Simulation summary

| Compound | Symmetry | Functional | Energy of formation [eV per atom] | observed |
|---|---|---|---|---|
| In2Hf2Se12P2 | P-1, triclinic | r²SCAN+rVV10 | -0.69 | - |
| Sb2SiS6 | P-1, triclinic | r²SCAN+rVV10 | -0.38 | - |
| Ta3GaN6 | P1, triclinic | r2SCAN | -1.08 | - |
| IrMg2O4 | P2/m, monoclinic | r2SCAN | -2.05 | - |
| BaTi2Se5 | P21/m | r2SCAN | -1.56 | - |
| γ-sodium ferrite | - | HSE06 | -1.79 | NaFeO2 (orthorhombic, Pna21): formation enthalpy = -698.3 kJ/mol (298 K) |
| MnCoIr2 | P4/mmm | r2SCAN | -0.23 | - |
| LaMgCu4 | F-43m | r2SCAN | -0.15 | - |